Simulation summary

Compound, Space group, Method, Reflectivity at 450 nm [%], Reflectivity at 550 nm [%], Reflectivity at 633 nm [%], Reflectivity at 650 nm [%]
Hf2Ni3AgAl2, P3m1, DFT (r2SCAN), 48, 45, 41, 40
Sr₂ScPt₄Zn₃, "P4̄m2, No. 115", DFT (r2SCAN), 45, 55, 56, 57
ZrCu₂Zn₃, "P6/mmm, No. 191", DFT (r2SCAN), 45, 50, 60, 61
GaZr₄N₃, "P6₃/mmc, No. 194", DFT (r2SCAN), 59, 66, 64, 64
K8BaSe6, I-42m, r2SCAN+rVV10, 11, 9, 21, 26
Y₂AuGa₇, "P4mm, No. 99", DFT (r2SCAN), 60, 63, 66, 66
Cu₅Zn₅Ga₂, "R3̄m, No. 166", DFT (r2SCAN), 61, 59, 61, 61
Ti8Al4C3O, P-3m1, DFT (r2SCAN), 46, 48, 48, 48
CoNiZnAl, "F4̄3m, No. 216", DFT (r2SCAN), 45, 55, 62, 62
Ni3Cu2Si2, R-3m, DFT (r2SCAN), 44, 51, 50, 52
CuGa₂Al, "P2₁/m, No. 11", DFT (r2SCAN), 77, 75, 74, 73
MgPtAl₂, "Cmcm, No. 63", DFT (r2SCAN), 48, 53, 66, 68
ScZr₃Ni₈, "R3m, No. 160", DFT (r2SCAN), 53, 62, 70, 70
MgAg₈Ga₄, "C2/m, No. 12", DFT (r2SCAN), 68, 72, 74, 74
CsSn4O8, I4/m, DFT (r2SCAN), 7, 4, 2, 2
Mg₄Au₂In₅, "P2/m, No. 10", DFT (r2SCAN), 81, 82, 85, 85
ScPd₄Cu, "Cmmm, No. 65", DFT (r2SCAN), 58, 55, 54, 54
SnVSe₂, "P6̄m2, No. 187", DFT (r2SCAN), 42, 45, 49, 49
ScMg4, I4/mmm, DFT (r2SCAN), 74, 73, 71, 72
RhSi₄, "P3₁21, No. 152", DFT (r2SCAN), 55, 54, 52, 51
Sc₄Ni₇Ge₆, "Im3̄m, No. 229", DFT (r2SCAN), 46, 50, 54, 57
Sr₄Ag₃In, "Pmm2, No. 25", DFT (r2SCAN), 49, 62, 63, 64
Ga₄BiAs₃, "Amm2, No. 38", r2SCAN+rVV10, 41, 41, 42, 42
Sc₅Mg₂Ir₂In, "P4/mbm, No. 127", DFT (r2SCAN), 46, 49, 50, 50